When triclinic CsTl4F5 [P-1] is calculated with r²SCAN+rVV10, the volumetric mass density is 7.91 g/cm³, the energy above the lowest-energy combination of other phases is 33 meV per atom and the crystal binding energy relative to isolated atoms is 3.50 eV atom⁻¹.
We ran PBE on monoclinic YSbO2S [P2/c] and found that its volumetric mass density is 4.52 g/cm³, its energy above the lowest-energy combination of other phases is 4 meV per atom and its crystal binding energy relative to isolated atoms is 5.34 eV atom⁻¹.
When Rb2CrSnTe4 [I222] is calculated with r2SCAN, the volumetric mass density is 4.79 g/cm³, the energy above the lowest-energy combination of other phases is 87 meV per atom and the crystal binding energy relative to isolated atoms is 2.85 eV atom⁻¹.
When hexagonal Lu5Pt3B [P63/mcm] is calculated with r2SCAN, the volumetric mass density is 13.42 g/cm³, the energy above the lowest-energy combination of other phases is 175 meV per atom, the crystal binding energy relative to isolated atoms is 5.93 eV atom⁻¹ and the total density of states (TDOS) at EF is 0.73 per eV per atom.
We ran PBE on tetragonal BaOsIr5P2 [P4/mmm] and found that its volumetric mass density is 14.24 g/cm³, its energy above the lowest-energy combination of other phases is 22 meV per atom, its crystal binding energy relative to isolated atoms is 6.45 eV atom⁻¹ and its total density of states (TDOS) at EF is 0.51 per eV per atom.
When rhombohedral LiPaO3 [R-3] is calculated with r2SCAN, the volumetric mass density is 6.80 g/cm³ and the crystal binding energy relative to isolated atoms is 6.50 eV atom⁻¹.
We ran r²SCAN+U on orthorhombic MnCrGeO6 [Amm2] and found that its volumetric mass density is 5.43 g/cm³, its energy above the lowest-energy combination of other phases is 13 meV per atom and its total density of states (TDOS) at EF is 0.13 per eV per atom.
We ran PBE on monoclinic Sr2Zn2As3 [C2/m] and found that its volumetric mass density is 5.14 g/cm³, its energy above the lowest-energy combination of other phases is -2 meV per atom, its crystal binding energy relative to isolated atoms is 2.84 eV atom⁻¹ and its total density of states (TDOS) at EF is 0.01 per eV per atom.